First-principles data

r²SCAN+rVV10 predicts that monoclinic (P21/c) HfO2 (clamped to the polar phase's (011) plane at 0% biaxial strain, in its own lowest orientation) has an average Bader charge per Hf atom of 2.73 e and an average Bader charge per O atom of -1.37 e.